Relaxed structures from a DFT study of the gas-phase protolysis Ru(MeCp)2 + N2H4 → Ru(NH2NH)(MeCp) + MeCpH; MeCpH: 1-methylcyclopentadiene

They can include metastable forms and fragments. Learned potentials proposed many of the starting structures.

A free molecule (6 C, 10 H, 2 N and 1 Ru atoms, singlet), relaxed in ωB97X-D3(BJ):
19
pbc="F F F"
Ru 0.637 -0.329 0.246
C -2.238 0.07 -1.154
H -2.663 -0.831 -0.687
H -3.054 0.798 -1.302
H -1.847 -0.209 -2.144
C -1.153 0.653 -0.299
C -0.044 1.444 -0.767
H 0.16 1.691 -1.809
C 0.738 1.83 0.359
H 1.66 2.41 0.334
C 0.127 1.276 1.53
H 0.494 1.388 2.55
C -1.062 0.572 1.131
H -1.77 0.071 1.789
N 1.084 -2.158 0.415
H 1.065 -3.125 0.71
N 2.287 -1.712 -0.187
H 2.47 -2.08 -1.113
H 3.112 -1.757 0.4

The products' complex (12 C, 18 H, 2 N and 1 Ru atoms, singlet), relaxed in ωB97X-D3(BJ):
33
pbc="F F F"
Ru 0.577 -0.546 0.2
C -2.236 2.435 -2.401
H -2.073 2.267 -3.477
H -3.132 1.865 -2.097
H -2.478 3.502 -2.254
C -1.036 2.042 -1.593
C -0.968 2.231 -0.088
H -0.92 3.315 0.134
C 0.344 1.565 0.302
H 0.868 1.959 1.178
C 1.047 1.217 -0.903
H 2.127 1.325 -1.037
C 0.132 1.529 -2.033
H 0.371 1.343 -3.086
C -0.333 -2.629 2.659
H 0.03 -3.386 3.373
H -1.029 -3.113 1.958
H -0.899 -1.87 3.217
C 0.812 -2 1.923
C 1.452 -2.519 0.762
H 1.198 -3.465 0.281
C 2.482 -1.609 0.342
H 3.19 -1.758 -0.472
C 2.448 -0.501 1.249
H 3.112 0.364 1.229
C 1.417 -0.744 2.222
H 1.153 -0.097 3.058
N -0.734 -1.136 -1.254
H -0.902 -0.49 -2.02
H -0.795 -2.108 -1.529
N -1.429 -0.859 -0.06
H -1.862 1.861 0.445
H -1.934 0.006 -0.228
